First-principles data

At the LAK on r2SCAN geometries level, an In atom (bonded to 6 O at 2.13 to 2.64 Å) in amorphous In-Ga oxide (In:Ga = 1:5) (defect-free, quenched sample 2) (remark: such values missed their lab check, which had only other elements; a learned potential made the glass) shows a ¹¹⁵In nuclear quadrupole coupling constant (C_Q) of 286 MHz.
At the B2GP-PLYP-D3(BJ)//ωB97X-D3(BJ) level, gaseous Sn(SiCl3)Cl3 (name: trichloro(trichlorosilyl)tin) (remark: not checked against measurements) shows a vertical ionization energy of 10.54 eV, an adiabatic ionization energy (AIE) of 9.87 eV, a vertical EA of 0.91 eV, an electron affinity (adiabatic) of 2.30 eV and a vertical detachment energy of the anion of 3.57 eV.
At the HSE06-D3(BJ) on r2SCAN+rVV10 geometries level, AbA-BcB-CbC-BcB-stacked 4-layer WS2 (bottom-up stacking notation, uppercase anions) (remark: not checked against measurements) shows an electrostatic potential offset between vacuum plateaus (top minus bottom) of -48.6 mV and a 2D sheet polarization normal to the plane (positive toward the top) of -0.430 pC/m.
According to r2SCAN-D4//ωB97X-D3(BJ), C2F5⁻ formation from gaseous C2F5CH2OH by electron-induced dipolar dissociation with loss of CH2OH⁺ (parent molecule: 2,2,3,3,3-pentafluoro-1-propanol) (remark: not checked against measurements) has a 0 K thermochemical threshold energy of 9.68 eV.
At the ωB97M-V without VV10//ωB97X-D3(BJ) level, gaseous Ti(NH2)3 (name: triamidotitanium) (remark: not checked against measurements) shows an electronic contribution to the mean static polarizability of 10.2 Å3.
At the rev-vdW-DF2 level, CH2C(C)O* + O* -> CHC(C)O* + OH* on Mo (110) (remark: not checked against measurements) shows a ΔEr (each adsorbed species calculated separately) of 1.21 eV.
At the PBEsol ΔSCF on r2SCAN geometries level, the Al vacancy adjacent to substitutional Cl on the O site in alpha-aluminum oxide (charge -2, atom: Cl with 3 Al at 2.17 to 2.31 Å and 7 O at 2.69 to 2.78 Å, part of the defect) (remark: such values missed their lab check, which had only other elements) shows a Cl 2p core-level binding energy shift relative to substitutional Cl on the O site in charge state +1 of -2.42 eV.
At the PBE0-D3(BJ)//ωB97X-D3(BJ) level, gaseous CuCl2 (name: copper dichloride) (remark: not checked against measurements) shows an IE_ad (rearranged cation structure) of 10.71 eV.